Simulation summary

crystal; case; theory; change in formation energy at a hydrostatic volume change of -1.5% (charge 0) [meV]; change in formation energy at a hydrostatic volume change of +1.5% (charge 0) [meV]; change in formation energy at -2% biaxial strain in the (001) plane in the most favourable orientation (charge 0) [meV]; change in formation energy at +2% biaxial strain in the (001) plane in the most favourable orientation (charge 0) [meV]; change in formation energy at -1% strain under uniaxial stress along [110] in the most favourable orientation (charge 0) [meV]; change in formation energy at +1% strain under uniaxial stress along [110] in the most favourable orientation (charge 0) [meV]
gallium monoarsenide; point defect Mn_Ga, most favourable atomic arrangement for each defect charge; HSE06; 28; -29; -42; -147; -42; -34